{"formula": "Hg₂GeS₄", "sg": "I4̄, #82", "xc": "r2SCAN shifted to the HSE06 gap", "computed absorption threshold measured from the band-gap energy [eV]": 0.03, "photon energy at which the direct absorption coefficient reaches 10 μm⁻¹ [eV]": 3.03, "linear absorption coefficient (direct transitions, 589 nm) [per μm]": 2.3, "ideal solar cell efficiency for a 0.5 μm thick absorber with direct absorption only [%]": 21.4}